DFT results

compound & system & method & remark & In 1s binding energy shift in the initial-state approximation, relative to the In mean in the pristine film [eV] & initial-state chemical shift of the In 1s XPS binding energy from the same atom's defect-free value [eV] \\
\hline
amorphous indium gallium zinc oxide with an atomic ratio of In:Ga:Zn = 4:1:1 & In atom (bonded to 5 O; to 6 O without the defect; 2.51 Å from the defect) at an O vacancy (charge +2; the missing O was bonded to 3 In and 2 Zn; nearest metals In at 2.3 Å, Zn at 2.5 Å, In at 2.5 Å, Zn at 2.5 Å and In at 2.6 Å) & r2SCAN & not checked against measurements; a learned potential made the glass; includes a lasting rearrangement of the glass; without the cell's charged background, about 0.2 eV higher per unit of positive charge; with the core hole its sign may differ & 0.41 & 0.49 \\
amorphous indium gallium zinc oxide with an atomic ratio of In:Ga:Zn = 1:1:4 & In atom (bonded to 6 O; 3.90 Å from the defect) at interstitial H (charge -1; as H on metal; nearest metals Zn at 1.6 Å, Zn at 1.7 Å, Ga at 3.0 Å, Ga at 3.1 Å and Zn at 3.6 Å) & r2SCAN & not checked against measurements; a learned potential made the glass; usually not the lowest form at this charge; without the cell's charged background, about 0.2 eV higher per unit of positive charge; with the core hole its sign may differ & 0.40 & 0.05 \\
amorphous indium gallium zinc oxide with an atomic ratio of In:Ga:Zn = 1:3:6 & In atom (bonded to 5 O; 3.82 Å from the defect) at interstitial H (charge -1; as H on metal; nearest metals Zn at 1.7 Å, Zn at 1.8 Å, Zn at 1.9 Å, Zn at 2.4 Å and Ga at 3.1 Å) & r2SCAN & not checked against measurements; a learned potential made the glass; usually not the lowest form at this charge; includes a lasting rearrangement of the glass; without the cell's charged background, about 0.2 eV higher per unit of positive charge; with the core hole its sign may differ & 0.12 & -0.14 \\
amorphous In-Ga-Zn oxide (In:Ga:Zn = 1:3:2) & In atom (bonded to 4 O; 3.70 Å from the defect) at an O vacancy holding one H (charge -1; as H on metal; the missing O was bonded to 2 Ga and 1 Zn; nearest metals Ga at 1.5 Å, Ga at 1.7 Å, Zn at 2.3 Å, Ga at 3.2 Å and Ga at 3.3 Å) & r2SCAN & not checked against measurements; a learned potential made the glass; metals trap two of the electrons, and in HSE06 such forms are almost never as stable as charge +1; without the cell's charged background, about 0.2 eV higher per unit of positive charge; with the core hole its sign may differ & 0.04 & 0.07 \\
amorphous indium gallium zinc oxide with an atomic ratio of In:Ga:Zn = 1:1:2 & In atom (bonded to 6 O; 2.82 Å from the defect) at interstitial H (charge -1; as a hydroxyl; nearest metals Zn at 2.5 Å, Zn at 2.6 Å, Zn at 2.6 Å, Zn at 2.6 Å and In at 2.7 Å) & r2SCAN & not checked against measurements; a learned potential made the glass; it may ionize in a larger cell; metals trap two of the electrons, and in HSE06 such forms are almost never as stable as charge +1; includes a lasting rearrangement of the glass; without the cell's charged background, about 0.2 eV higher per unit of positive charge; with the core hole its sign may differ & 0.20 & 0.17 \\
amorphous In-Ga-Zn oxide (In:Ga:Zn = 3:1:1) & In atom (bonded to 5 O; 3.17 Å from the defect) at interstitial H (charge -1; as H on metal; nearest metals In at 1.7 Å, Ga at 2.4 Å, Ga at 2.9 Å, In at 2.9 Å and In at 3.2 Å) & r2SCAN & not checked against measurements; a learned potential made the glass; usually not the lowest form at this charge; without the cell's charged background, about 0.2 eV higher per unit of positive charge; with the core hole its sign may differ & 0.06 & 0.02 \\
amorphous In-Ga oxide (In:Ga = 2:1) & In atom (bonded to 6 O; 3.13 Å from the defect) at an O vacancy (charge 0; the missing O was bonded to 2 In and 1 Ga; nearest metals Ga at 1.6 Å, In at 2.0 Å, In at 2.6 Å, In at 3.1 Å and In at 3.4 Å) & r2SCAN & not checked against measurements; a learned potential made the glass; with the core hole its sign may differ & 0.41 & -0.04 \\
amorphous indium gallium zinc oxide with an atomic ratio of In:Ga:Zn = 5:1:6 & In atom (bonded to 5 O and 1 H; to 5 O without the defect; 2.05 Å from the defect) at an O vacancy holding one H (charge +1; as H on metal; the missing O was bonded to 2 In and 2 Zn; nearest metals In at 1.8 Å, In at 2.1 Å, Zn at 2.4 Å, Zn at 2.7 Å and Zn at 2.9 Å) & r2SCAN & not checked against measurements; a learned potential made the glass; includes a lasting rearrangement of the glass; without the cell's charged background, about 0.2 eV higher per unit of positive charge; with the core hole its sign may differ & 0.50 & 0.34 \\
glassy In$_{2}$O$_{3}$ & In atom (bonded to 5 O and 1 H; to 6 O without the defect; 2.08 Å from the defect) at interstitial H (charge -1; as H on metal; nearest metals In at 1.9 Å, In at 2.1 Å, In at 2.9 Å, In at 3.3 Å and In at 3.4 Å) & r2SCAN & not checked against measurements; a learned potential made the glass; usually not the lowest form at this charge; without the cell's charged background, about 0.2 eV higher per unit of positive charge; with the core hole its sign may differ & -0.01 & -0.13 \\
amorphous indium gallium zinc oxide with an atomic ratio of In:Ga:Zn = 2:1:2 & In atom (bonded to 5 O; to 6 O without the defect; 2.12 Å from the defect) at an O vacancy with one H 2.1 Å away (charge -1; as H on metal; the missing O was bonded to 3 In and 1 Zn; the metals nearest to the vacant site are Zn at 1.7 Å, In at 1.7 Å, In at 2.1 Å, In at 2.6 Å and Zn at 3.6 Å) & r2SCAN & not checked against measurements; a learned potential made the glass; it may ionize in a larger cell; metals trap two of the electrons, and in HSE06 such forms are almost never as stable as charge +1; without the cell's charged background, about 0.2 eV higher per unit of positive charge; with the core hole its sign may differ & -0.03 & 0.28 \\
amorphous indium gallium zinc oxide with an atomic ratio of In:Ga:Zn = 3:2:1 & In atom (neighbours O at 2.14, 2.14, 2.15, 2.18 and 2.22 Å; nearest metal Ga at 3.03 Å; 2.02 Å from the defect) at an O vacancy (charge +2; the missing O was bonded to 3 In; nearest metals In at 2.0 Å, In at 2.3 Å, In at 2.4 Å, Ga at 3.1 Å and Ga at 3.4 Å) & r2SCAN & not checked against measurements; a learned potential made the glass; without the cell's charged background, about 0.2 eV higher per unit of positive charge; with the core hole its sign may differ & 0.86 & 0.56 \\
amorphous In-Zn oxide (In:Zn = 1:5) & In atom (with a share of the trapped electrons; neighbours O at 2.14, 2.20, 2.33, 2.37 and 2.43 Å; nearest metal Zn at 2.90 Å; 1.94 Å from the defect) at an O vacancy (charge 0; the missing O was bonded to 2 In and 2 Zn; nearest metals Zn at 1.7 Å, In at 1.9 Å, In at 2.3 Å, Zn at 2.3 Å and Zn at 2.9 Å) & r2SCAN & not checked against measurements; a learned potential made the glass; it may ionize in a larger cell; with the core hole its sign may differ & 0.31 & 0.43 \\
amorphous indium gallium zinc oxide with an atomic ratio of In:Ga:Zn = 10:1:1 & In atom (bonded to 5 O; 3.77 Å from the defect) at an O vacancy holding one H (charge -1; as H on metal; the missing O was bonded to 3 In; nearest metals In at 1.8 Å, In at 2.2 Å, In at 2.2 Å, In at 2.9 Å and In at 3.6 Å) & r2SCAN & not checked against measurements; a learned potential made the glass; it may ionize in a larger cell; metals trap two of the electrons, and in HSE06 such forms are almost never as stable as charge +1; without the cell's charged background, about 0.2 eV higher per unit of positive charge; with the core hole its sign may differ & -0.17 & -0.03 \\
amorphous InZnO_x (In/Zn = 2/1) & In atom (bonded to 5 O; 3.65 Å from the defect) at an O vacancy holding one H (charge -1; as H on metal; the missing O was bonded to 3 In and 1 Zn; nearest metals In at 1.9 Å, In at 2.1 Å, In at 2.6 Å, Zn at 2.7 Å and In at 2.9 Å) & r2SCAN & not checked against measurements; a learned potential made the glass; it may ionize in a larger cell; metals trap two of the electrons, and in HSE06 such forms are almost never as stable as charge +1; without the cell's charged background, about 0.2 eV higher per unit of positive charge; with the core hole its sign may differ & 0.05 & 0.04 \\
amorphous InZnO_x (In/Zn = 1/1) & In atom (bonded to 4 O and 1 H; to 5 O without the defect; 1.82 Å from the defect) at an O vacancy holding one H (charge +1; as H on metal; the missing O was bonded to 1 In and 2 Zn; nearest metals Zn at 1.8 Å, In at 2.1 Å, Zn at 2.4 Å, Zn at 3.4 Å and Zn at 3.5 Å) & r2SCAN & not checked against measurements; a learned potential made the glass; the structure isn't a minimum in HSE06; without the cell's charged background, about 0.2 eV higher per unit of positive charge; with the core hole its sign may differ & 0.46 & 0.57 \\
amorphous InZnO_x (In/Zn = 5/1) & In atom (bonded to 6 O; 3.80 Å from the defect) at an O vacancy with one H 2.3 Å away (charge -1; as H on metal; the missing O was bonded to 1 In and 2 Zn; the metals nearest to the vacant site are Zn at 1.5 Å, Zn at 1.6 Å, In at 1.8 Å, In at 3.0 Å and In at 3.7 Å) & r2SCAN & not checked against measurements; a learned potential made the glass; it may ionize in a larger cell; metals trap two of the electrons, and in HSE06 such forms are almost never as stable as charge +1; without the cell's charged background, about 0.2 eV higher per unit of positive charge; with the core hole its sign may differ & -0.04 & -0.12 \\
amorphous indium gallium zinc oxide with an atomic ratio of In:Ga:Zn = 1:4:1 & In atom (bonded to 5 O; 3.69 Å from the defect) at an O vacancy holding two H (charge 0; as two H on metals; the missing O was bonded to 3 Ga; nearest metals Ga at 2.1 Å, Ga at 2.3 Å, Ga at 2.9 Å, Zn at 3.0 Å and Ga at 3.2 Å) & r2SCAN & not checked against measurements; a learned potential made the glass; includes a lasting rearrangement of the glass; with the core hole its sign may differ & -0.31 & -0.52 \\
amorphous In-Ga oxide (In:Ga = 1:1) & In atom (bonded to 6 O; 3.57 Å from the defect) at an O vacancy (charge 0; the missing O was bonded to 3 In and 1 Ga; nearest metals Ga at 1.5 Å, In at 2.0 Å, In at 2.4 Å, In at 2.5 Å and Ga at 3.5 Å) & r2SCAN & not checked against measurements; a learned potential made the glass; with the core hole its sign may differ & -0.49 & -0.26 \\
amorphous In-Ga oxide (In:Ga = 1:5) & In atom (neighbours O at 2.14, 2.16, 2.18, 2.18, 2.21 and 2.37 Å; nearest metal Ga at 2.97 Å; 3.99 Å from the defect) at an O vacancy (charge +2; the missing O was bonded to 3 Ga; nearest metals Ga at 1.4 Å, Ga at 2.2 Å, Ga at 2.4 Å, Ga at 3.4 Å and Ga at 3.5 Å) & r2SCAN & not checked against measurements; a learned potential made the glass; the structure isn't a minimum in HSE06; includes a lasting rearrangement of the glass; without the cell's charged background, about 0.2 eV higher per unit of positive charge; with the core hole its sign may differ & 0.18 & 0.84 \\
low-density non-crystalline InGaZnO$_{4}$ (mass density 5.24 g/cm³) & In atom (bonded to 6 O and 1 H; to 5 O without the defect; 2.39 Å from the defect) at an O vacancy with one H 4.2 Å away (charge -1; as H on metal; the missing O was bonded to 2 In and 1 Zn; the metals nearest to the vacant site are In at 1.6 Å, In at 1.8 Å, Zn at 2.2 Å, Zn at 2.6 Å and In at 3.4 Å) & r2SCAN & not checked against measurements; a learned potential made the glass; metals trap two of the electrons, and in HSE06 such forms are almost never as stable as charge +1; without the cell's charged background, about 0.2 eV higher per unit of positive charge; with the core hole its sign may differ & 0.26 & 0.11 \\
amorphous indium gallium zinc oxide with an atomic ratio of In:Ga:Zn = 1:2:1 & In atom (bonded to 6 O; 2.21 Å from the defect) at an O vacancy (charge +2; the missing O was bonded to 1 In, 2 Ga and 1 Zn; nearest metals In at 2.2 Å, Ga at 2.3 Å, Ga at 2.3 Å, Zn at 2.4 Å and Ga at 3.2 Å) & r2SCAN & not checked against measurements; a learned potential made the glass; includes a lasting rearrangement of the glass; without the cell's charged background, about 0.2 eV higher per unit of positive charge; with the core hole its sign may differ & 0.56 & -0.05 \\
amorphous indium gallium zinc oxide with an atomic ratio of In:Ga:Zn = 2:1:3 & In atom (bonded to 6 O; 2.91 Å from the defect) at interstitial H (charge +1; as a hydroxyl; nearest metals Ga at 2.2 Å, Zn at 2.4 Å, Zn at 2.6 Å, Ga at 2.9 Å and In at 2.9 Å) & r2SCAN & not checked against measurements; a learned potential made the glass; without the cell's charged background, about 0.2 eV higher per unit of positive charge; with the core hole its sign may differ & 0.59 & 0.36 \\
amorphous InGaO_x (In/Ga = 3/1) & In atom (bonded to 7 O; 3.25 Å from the defect) at interstitial H (charge +1; as a hydroxyl; nearest metals In at 2.6 Å, Ga at 2.6 Å, Ga at 2.7 Å, In at 2.9 Å and In at 2.9 Å) & r2SCAN & not checked against measurements; a learned potential made the glass; without the cell's charged background, about 0.2 eV higher per unit of positive charge; with the core hole its sign may differ & -0.07 & 0.05 \\
amorphous InZnO_x (In/Zn = 1/3) & In atom (bonded to 5 O; 3.68 Å from the defect) at an O vacancy holding one H (charge +1; as H on metal; the missing O was bonded to 1 In and 3 Zn; nearest metals Zn at 1.7 Å, Zn at 2.2 Å, In at 2.2 Å, Zn at 2.5 Å and Zn at 3.2 Å) & r2SCAN & not checked against measurements; a learned potential made the glass; without the cell's charged background, about 0.2 eV higher per unit of positive charge; with the core hole its sign may differ & -0.08 & 0.03 \\
amorphous indium gallium zinc oxide with an atomic ratio of In:Ga:Zn = 2:1:1 & In atom (bonded to 5 O and 1 H; to 6 O without the defect; 2.02 Å from the defect) at an O vacancy with one H 2.6 Å away (charge -1; as H on metal; the missing O was bonded to 1 In, 1 Ga and 2 Zn; the metals nearest to the vacant site are Ga at 1.6 Å, In at 1.7 Å, Zn at 2.2 Å, Zn at 2.3 Å and Zn at 3.6 Å) & r2SCAN & not checked against measurements; a learned potential made the glass; metals trap two of the electrons, and in HSE06 such forms are almost never as stable as charge +1; without the cell's charged background, about 0.2 eV higher per unit of positive charge; with the core hole its sign may differ & -0.08 & 0.10 \\
amorphous indium gallium zinc oxide with an atomic ratio of In:Ga:Zn = 3:1:2 & In atom (bonded to 5 O; to 7 O without the defect; 2.63 Å from the defect) at an O vacancy (charge +2; the missing O was bonded to 2 In, 1 Ga and 1 Zn; nearest metals In at 2.0 Å, Ga at 2.1 Å, In at 2.6 Å, Zn at 2.8 Å and Zn at 3.2 Å) & r2SCAN & not checked against measurements; a learned potential made the glass; includes a lasting rearrangement of the glass; without the cell's charged background, about 0.2 eV higher per unit of positive charge; with the core hole its sign may differ & 0.30 & 0.17 \\